Calculated properties

## Co2CsF7 (P4/mmm, No. 123)
r²SCAN+U fit to orders, Monte Carlo results
Néel temperature from energy mapping: 393 K

## double perovskite PtMgLa2O6
r²SCAN+rVV10 results
magnetic moment: 0.00 μ_B/atom

## Sr3CoPdO5 (C2221)
r²SCAN+U results
magnetic moment: 0.00 μ_B/atom

## Be2BaSi2O7 (C2, No. 5)
r2SCAN results
magnetic moment: 0.00 μ_B/atom